First-principles data

According to MACE-MPA-0 (machine-learned potential), ordered Ga0.5Al0.5As (P-3m1) has a formation energy from the elements of -0.12 eV atom⁻¹.

According to r2SCAN+SOC, HfZr3Se4Te4 (Cm) (remark: doubtful: it includes the strain energy of another functional's geometry) has a formation energy from the elements of -1.30 eV atom⁻¹.

According to PET-OMat-S (machine-learned potential), SrGa2Al (Pnma) has a formation energy from the elements of -0.39 eV atom⁻¹.

According to SevenNet-l3i5 (machine-learned potential), MgLa2P2 (P4/mbm) has a formation energy from the elements of -1.13 eV atom⁻¹.